Relaxed structures from a DFT study of a Si vacancy near the interface of HfO2/SiO2 on Si(110)

They can include metastable forms and reference structures, such as a clean host or a free molecule. Learned potentials proposed many of the starting structures, and made any amorphous part.

A periodic cell (H8Hf68O260Si243), relaxed in HSE06:
579
Lattice="10.8885 11.549 0 -10.8885 11.549 0 -0.6497 0.8591 35.8661" pbc="T T T"
Si 2.365 5.875 0.188
Si 2.508 9.871 0.25
Si 2.36 17.412 0.203
Si -2.913 6.017 0.278
Si 1.134 7.925 0.333
Si -4.228 7.988 0.28
Si 6.68 7.982 0.261
Si -8.374 9.87 0.262
Si 7.869 10.047 0.317
Si 6.722 15.524 0.348
Si -2.9 17.554 0.306
Si 1.143 19.466 0.342
Si -3.033 10.048 0.357
Si -4.158 15.521 0.373
Si 1.081 3.959 0.542
Si -9.686 11.787 0.548
Si -4.43 11.941 0.548
Si 6.465 11.94 0.506
Si -2.819 13.604 0.537
Si 8.074 13.61 0.479
Si -8.332 13.7 0.466
Si 2.547 13.697 0.468
Si 1.198 11.783 0.57
Si 1.066 15.501 0.557
Si 3.89 5.982 2.091
Si 3.876 17.527 2.111
Si -5.634 7.922 2.202
Si 5.269 7.923 2.182
Si -7.051 9.812 2.249
Si 3.846 9.811 2.221
Si -1.594 21.419 2.244
Si -1.596 5.993 2.271
Si -0.216 7.932 2.29
Si -1.606 9.868 2.284
Si -5.578 15.632 2.284
Si 5.305 15.635 2.274
Si -1.589 17.546 2.296
Si -0.205 19.482 2.305
Si -0.156 0.187 2.433
Si -1.482 2.117 2.37
Si -0.231 4.076 2.439
Si -5.756 11.768 2.423
Si 5.136 11.77 2.376
Si -7 13.744 2.384
Si -1.492 13.657 2.44
Si 3.886 13.743 2.377
Si -0.163 11.731 2.461
Si -0.241 15.618 2.461
Si 2.548 6.011 4.116
Si 2.531 17.556 4.14
Si -2.93 6.011 4.205
Si -4.318 7.907 4.173
Si 1.135 7.908 4.213
Si 6.577 7.916 4.157
Si -8.373 9.811 4.223
Si -2.945 9.824 4.224
Si 2.517 9.807 4.193
Si 7.954 9.83 4.175
Si 6.599 11.756 4.203
Si 7.936 13.695 4.184
Si -4.266 15.64 4.232
Si 6.605 15.643 4.226
Si -2.926 17.568 4.221
Si 1.133 19.459 4.247
Si 1.163 4.116 4.303
Si -4.3 11.747 4.266
Si 1.197 11.748 4.318
Si -9.686 11.758 4.29
Si -8.392 13.73 4.272
Si -2.954 13.68 4.272
Si 2.487 13.727 4.264
Si 1.149 15.654 4.323
Si -1.573 2.171 6.084
Si -1.598 6.012 6.144
Si 3.879 6.005 6.091
Si -5.659 7.905 6.105
Si 5.241 7.914 6.093
Si -7 9.821 6.149
Si 3.887 9.83 6.112
Si 5.215 11.775 6.088
Si 10.664 11.775 6.126
Si 3.875 13.715 6.147
Si -5.64 15.635 6.133
Si 5.218 15.648 6.137
Si 3.844 17.557 6.123
Si -1.574 21.387 6.101
Si -0.209 4.106 6.213
Si -0.213 7.908 6.15
Si -1.593 9.826 6.164
Si -5.662 11.761 6.173
Si -0.224 11.755 6.175
Si -6.987 13.712 6.153
Si -1.587 13.685 6.2
Si -0.239 15.634 6.228
Si -1.591 17.557 6.158
Si -0.205 19.461 6.198
Si 1.171 7.918 8.05
Si 6.579 7.916 8.02
Si 2.521 9.827 8.041
Si 7.907 9.854 7.986
Si -9.664 11.767 7.95
Si 1.179 11.762 8.037
Si 6.56 11.795 7.987
Si 7.908 13.738 7.954
Si 1.195 4.095 8.124
Si -2.972 6.028 8.057
Si 2.57 6.013 8.075
Si -4.375 7.923 8.063
Si -8.355 9.831 8.084
Si -2.982 9.826 8.089
Si -4.346 11.754 8.118
Si -8.35 13.71 8.059
Si -2.959 13.677 8.131
Si 2.493 13.725 8.054
Si -4.314 15.606 8.076
Si 1.13 15.63 8.142
Si 6.544 15.66 8.078
Si -2.956 17.54 8.067
Si 2.51 17.537 8.111
Si 1.158 19.477 8.14
Si -1.497 2.16 9.738
Si -11.06 11.781 9.759
Si 5.089 11.793 9.819
Si -1.578 21.46 9.847
Si -1.512 6.031 9.896
Si -0.224 11.741 9.889
Si -1.519 17.563 9.925
Si -0.198 4.109 10.024
Si -5.769 7.922 9.986
Si -0.17 7.949 9.975
Si 5.294 7.959 9.988
Si -1.586 9.838 9.99
Si 3.845 9.823 9.997
Si -5.731 11.742 10.043
Si -1.538 13.674 10.027
Si 3.797 13.747 9.999
Si -5.666 15.566 10.007
Si -0.242 19.522 10.05
Si 3.928 5.99 10.051
Si -7.163 9.844 10.139
Si -7.101 13.676 10.054
Si -0.215 15.626 10.091
Si 5.245 15.617 10.073
Si 3.771 17.532 10.138
Si 6.509 11.857 11.602
Si 8.138 13.492 11.647
Si -2.827 6.003 11.793
Si -4.244 7.869 11.75
Si 6.815 8.016 11.819
Si 8.061 10.137 11.812
Si 1.103 11.736 11.773
Si -10.052 11.807 11.848
Si 6.909 15.53 11.827
Si -4.1 15.573 11.774
Si -2.865 17.553 11.794
Si 1.227 7.9 11.881
Si -2.929 9.823 11.94
Si -4.303 11.775 11.907
Si -8.653 13.717 11.884
Si 2.349 13.726 11.886
Si 2.533 5.979 11.983
Si 2.534 9.868 11.988
Si -2.836 13.605 11.987
Si 0.999 4.12 12.087
Si -8.666 9.873 12.102
Si 2.305 17.618 12.121
Si 0.977 15.618 12.152
Si 0.788 19.528 12.198
Si 9.53 11.884 12.838
Si 5.253 12.014 13.547
Si -5.566 15.64 13.505
Si 5.368 15.654 13.504
Si -5.578 8.001 13.621
Si -5.859 11.971 13.64
Si -7.139 13.912 13.598
Si 3.865 13.875 13.611
Si 5.447 8.023 13.681
Si -6.918 9.892 13.722
Si 4.188 9.961 13.731
Si -0.172 11.634 13.706
Si -1.633 5.942 13.799
Si 4.081 6.031 13.788
Si -0.107 7.751 13.777
Si -1.464 9.629 13.823
Si 3.999 17.551 13.79
Si -1.885 17.296 13.887
Si -0.394 3.971 14.122
Si -1.692 13.387 14.1
Si -0.471 15.459 14.147
Si -0.734 19.278 14.268
Si -1.054 1.669 14.689
O 1.176 11.727 14.701
H 6.165 12.202 14.692
H -2.608 6.156 14.904
O -4.568 8.349 14.866
H -5.211 12.18 14.937
H -3.012 17.219 14.861
O 6.436 8.277 14.967
O -1.876 20.264 14.971
O 3.326 14.315 15.137
O -7.66 14.396 15.118
O 0.822 7.845 15.161
O -5.288 15.482 15.167
O 5.641 15.538 15.171
O 0.442 1.304 15.322
O 3.543 5.53 15.298
O -2.176 9.291 15.279
O -7.019 9.526 15.347
O 3.506 17.012 15.299
O 4.003 9.851 15.373
O -2.687 12.989 15.375
O 0.474 19.238 15.399
O 0.35 4.356 15.582
O 0.257 15.753 15.625
O 8.586 13.07 15.745
O 0.425 21.834 15.705
Si 7.604 9.027 15.784
O 7.423 10.654 15.848
Si -6.797 15.609 15.837
Si 4.131 15.58 15.84
Si -3.675 9.203 15.89
O -4.074 10.765 16.086
Si -9.836 11.684 16.227
O -8.23 11.503 16.335
Si 1.212 11.489 16.285
O 0.398 10.112 16.537
Si 0.688 20.424 16.466
Si 0.967 8.593 16.573
Si -3.291 12.095 16.606
Si -7.588 10.05 16.741
Si 7.822 11.987 16.702
Si 3.495 9.942 16.874
O 2.669 11.335 16.953
O 0.496 12.714 16.99
Si -0.028 4.371 17.139
O 2.503 8.67 17.072
O 2.151 20.511 17.133
Si -0.034 16.073 17.169
O -3.797 8.444 17.296
O -3.455 20.024 17.289
O -1.435 5.15 17.382
O -6.845 15.471 17.426
O 4.096 15.451 17.428
O -1.323 17.044 17.374
O -4.359 12.931 17.515
O -2.102 11.61 17.594
O 6.603 12.693 17.55
O -0.228 2.87 17.712
O 0.109 7.875 17.707
O -0.333 20.289 17.698
O 8.883 11.511 17.804
O -10.259 11.929 17.761
O 1.22 16.786 17.909
O 1.091 5.101 18.042
O -6.595 10.097 18.016
O -0.42 14.765 18.035
O 4.571 9.941 18.087
Si 0.483 13.488 18.383
Si 0.548 1.767 18.57
O -3.795 5.814 18.613
O -3.727 17.484 18.578
Si -2.207 5.656 18.68
Si -2.143 17.354 18.711
O 1.933 13.867 19.004
O -1.864 7.251 19.064
Hf -4.005 7.887 19.138
Si -4.337 13.334 19.091
Si 6.538 13.255 19.099
O -8.882 13.772 19.098
Hf -3.956 19.513 19.118
Si -0.362 7.905 19.23
O -1.801 18.912 19.21
Si -0.394 19.753 19.2
O 7.301 14.648 19.279
O -3.568 14.716 19.286
Hf 3.664 15.259 19.333
Hf -1.722 11.077 19.436
Hf -7.182 15.22 19.35
Si 1.362 17.257 19.478
Si 1.253 5.422 19.64
O 4.838 7.905 19.611
O -6.075 8.022 19.604
Si 4.265 9.469 19.633
Si -6.672 9.592 19.576
O -0.093 12.546 19.602
O 0.788 18.77 19.63
Hf 9.212 11.183 19.67
O 5.02 13.554 19.707
O -3.133 9.58 19.807
O -5.834 13.579 19.764
O 2.94 17.207 19.783
O -0.192 1.243 19.946
O 2.833 5.504 19.872
O -0.475 9.36 19.928
O 7.752 9.621 19.926
O -3.541 12.165 19.931
O 0.555 6.844 20.029
O -1.866 4.914 20.079
O 2.765 9.769 20.09
O 7.295 12.146 20.063
O -1.872 16.533 20.071
O -8.13 9.851 20.186
O -0.487 21.037 20.18
O 0.605 16.237 20.445
O -5.817 16.352 20.422
O 0.585 4.222 20.493
O 5.035 16.28 20.497
O -5.609 10.284 20.567
Hf -3.879 4.498 20.687
Hf -3.852 16.094 20.675
O 5.242 10.096 20.756
O -4.201 6.686 20.964
Hf 1.649 12.945 21.036
O -4.145 18.275 20.971
O 3.011 14.473 21.104
Hf -9.244 13.089 21.202
O -7.802 14.52 21.183
Hf 4.523 6.628 21.375
Hf 4.484 18.197 21.354
Hf -3.943 10.767 21.529
O -1.81 11.255 21.473
Hf 6.92 10.702 21.647
O 9.014 11.25 21.687
O 3.22 11.992 21.757
Hf -0.787 4.587 21.934
O 0.758 11.156 21.938
O -7.694 12.057 21.913
Hf 4.615 13.631 21.945
Hf -0.753 16.375 21.932
O 3.107 7.937 21.978
Hf -6.239 13.631 22.028
O -4.462 14.617 22.03
O 6.422 14.574 22.044
O 3.106 19.516 22.012
O -1.339 7.461 22.077
Hf 2.517 9.959 22.109
O -10.135 11.244 22.082
O -1.287 18.859 22.136
Hf -0.875 9.43 22.212
Hf -8.386 10.019 22.177
Hf -0.89 20.918 22.337
O -2.796 5.016 22.479
O -3.106 9.202 22.529
O -2.823 16.562 22.509
O -5.173 11.962 22.628
O 5.681 12 22.635
O -3.034 20.681 22.634
O -1.452 2.838 22.744
O -1.347 14.536 22.685
O 3.446 5.564 22.771
Hf -3.146 7.107 22.769
O 1.061 13.652 22.781
O 3.466 17.134 22.775
Hf -3.16 18.62 22.817
O 1.021 2.233 22.926
O 0.525 5.538 22.946
O 0.974 8.759 22.928
O 0.627 17.077 23.049
O 0.977 20.322 22.986
O -5.258 7.405 23.066
O 5.622 7.386 23.074
Hf -0.739 12.454 23.198
Hf 10.166 12.409 23.312
Hf 1.806 6.949 23.418
Hf 1.849 18.534 23.477
O 3.798 9.995 23.743
O 3.779 14.43 23.687
Hf -3.247 14.525 23.711
O -7.043 9.995 23.763
O -2.618 12.617 23.785
O -7.091 14.436 23.758
Hf 7.572 14.406 23.772
O -1.108 10.508 23.862
O 8.259 12.496 23.989
O -1.047 22.02 23.975
O -4.879 16.249 24.438
O 6.008 16.204 24.445
Hf -6.846 16.387 24.523
Hf 4.045 16.367 24.511
Hf -5.945 8.472 24.613
Hf 4.899 8.472 24.612
O 6.298 10.115 24.608
Hf -5.855 11.659 24.59
Hf 4.959 11.657 24.568
O -2.545 6.714 24.726
O -4.544 10.097 24.657
Hf 1.917 13.844 24.704
O 3.353 7.097 24.805
O -4.799 13.419 24.771
O 6.046 13.397 24.822
Hf -8.921 13.831 24.796
O -2.52 18.218 24.754
O 3.393 18.649 24.841
O 0.191 12.719 24.981
O -10.63 12.669 25.062
O 3.122 12.325 25.234
O 2.119 4.272 25.275
O 0.713 6.758 25.34
O -7.691 12.296 25.29
O 2.128 15.815 25.263
Hf -2.572 10.461 25.434
Hf 8.288 10.541 25.45
O 0.735 18.362 25.384
O -2.911 15.074 25.641
O -2.93 3.489 25.656
Hf -3.718 5.422 26.007
O -4.991 7.064 26.001
O -1.115 9.172 25.975
Hf -3.723 16.986 26.022
O -5.006 18.634 25.989
O -1.252 20.691 26.026
Hf -1.059 7.288 26.087
Hf -1.067 18.833 26.135
O -1.996 11.999 26.434
O 8.957 11.994 26.527
O 3.919 5.406 26.65
O -6.33 9.227 26.598
O 4.505 9.212 26.573
O -5.541 11.799 26.65
O 5.21 11.786 26.626
Hf -4.408 13.88 26.719
O 3.922 16.95 26.653
Hf 1.779 5.657 26.808
Hf 6.443 13.876 26.759
Hf 1.784 17.214 26.803
O -9.231 13.589 26.923
O 1.598 13.599 26.866
Hf -0.091 12.076 27.022
O -3.462 9.767 27.104
O 7.341 9.901 27.11
Hf -10.936 12.06 27.093
O -6.449 14.094 27.203
O 4.417 14.102 27.22
O -2.266 6.097 27.298
O -2.295 17.673 27.347
O -9.111 10.817 27.406
O 1.727 10.837 27.352
Hf -7.583 12.328 27.433
Hf 3.237 12.352 27.4
O -4.639 15.81 27.395
O 6.253 15.805 27.415
Hf -6.406 7.334 27.455
Hf 4.467 7.325 27.452
O 0.181 4.656 27.588
O 2.454 7.535 27.594
O 0.158 16.23 27.57
O 2.472 19.08 27.612
Hf -5.113 10.185 27.925
Hf 5.675 10.21 27.917
O -0.113 7.399 27.963
O -0.107 18.955 28.005
Hf 1.114 9.033 28.247
Hf 1.145 20.571 28.292
Hf -6.448 15.718 28.426
Hf 4.412 15.739 28.423
O -0.376 1.761 28.516
O 2.5 4.544 28.479
O -0.493 10.46 28.473
O 6.835 13.089 28.497
O -4.031 13.243 28.523
O -0.428 13.31 28.451
O 2.471 16.094 28.474
O -0.46 21.991 28.51
Hf 1.083 3.043 28.736
Hf 1.034 14.597 28.686
O -5.538 8.5 28.949
O 5.314 8.503 28.931
Hf -1.096 5.667 28.977
O -6.539 11.425 29.025
O 4.257 11.431 29.01
Hf -1.108 17.222 28.999
O -5.955 17.604 29.021
O 4.919 17.612 29.029
O -8.215 13.361 29.288
O 2.615 13.376 29.259
O -2.847 11.309 29.624
O -2.622 4.63 29.725
O 8.098 11.282 29.738
O -2.629 16.172 29.744
Si -1.385 10.65 29.822
Si -1.319 22.195 29.88
Si -3.555 12.729 29.961
Si 7.316 12.675 29.973
O 0.212 4.352 30.147
O 1.728 8.951 30.056
O 0.198 15.874 30.142
O 1.772 20.495 30.093
O -1.704 9.187 30.324
O -6.189 14.838 30.331
O 4.68 14.833 30.317
O -1.575 20.733 30.417
O -1.151 6.762 30.626
Hf -5.531 7.222 30.645
Hf 5.362 7.226 30.627
Hf -6.751 12.675 30.608
Hf 4.089 12.686 30.585
O -2.521 13.745 30.644
O 8.308 13.751 30.621
O -1.165 18.286 30.664
O -0.501 11.494 30.872
O 6.015 12.431 30.891
O -4.825 12.469 30.914
O -0.392 23.05 30.883
O -3.668 7.54 31.045
O -3.664 19.156 30.992
Si -2.727 3.75 31.064
Si -2.707 15.293 31.086
Si -2.11 7.911 31.198
Si -2.101 19.459 31.225
O -6.886 8.394 31.416
O 3.972 8.376 31.366
Si 2.382 8.484 31.48
Si 2.41 20.038 31.523
O 0.441 2.335 31.659
Si 0.047 3.912 31.716
O 0.409 13.859 31.672
Si 0.053 15.444 31.718
Si -5.684 15.595 31.726
Si 5.18 15.595 31.713
O -6.028 17.145 31.704
O 4.814 17.139 31.697
O 1.763 7.052 31.914
O -4.09 15.438 31.896
O 6.778 15.465 31.871
O 1.797 18.601 31.943
O -1.508 4.083 32.103
O 3.265 11.796 32.127
Si -0.255 12.443 32.139
Si -11.078 12.46 32.146
O -1.494 15.644 32.124
O -7.564 11.774 32.151
O 1.991 9.52 32.641
O 1.081 4.68 32.686
O -1.894 8.347 32.74
O 1.1 16.216 32.672
O 1.996 21.079 32.672
O -6.463 14.67 32.832
O 4.406 14.667 32.816
O -1.949 19.844 32.788
O -1.637 12.651 32.947
O 9.294 12.651 32.918
Si 2.256 11.031 33.133
O -9.996 11.82 33.142
O 0.826 11.768 33.111
Si 1.26 6.219 33.191
Si -8.589 11.036 33.16
Si 1.278 17.749 33.201
O -0.209 6.636 33.687
O -0.192 18.174 33.686
Si -1.339 7.698 34.087
Si -1.333 19.212 34.113
Si 4.319 14.624 34.444
O 2.245 6.446 34.479
Si -1.963 12.701 34.52
Si 8.933 12.706 34.483
Si -6.553 14.63 34.459
O 2.25 17.963 34.502
O -8.141 10.927 34.726
O 2.711 10.936 34.698
O -2.518 6.923 34.874
H 5.129 8.798 34.936
O -2.756 11.339 34.919
O 8.139 11.343 34.874
O -2.776 14.042 34.945
O 8.103 14.047 34.88
O -8.098 14.645 34.933
O 2.778 14.628 34.929
O -2.478 18.415 34.925
H -5.778 8.823 34.955
O -0.667 8.846 35.006
O -5.886 13.262 35.026
O 5.003 13.256 34.989
O -5.794 15.978 34.966
O 5.072 15.974 34.953
O -0.665 20.376 35.02
O -0.552 1.267 35.235
O -0.545 12.799 35.245
H -0.516 4.644 35.273
H -0.531 16.191 35.288
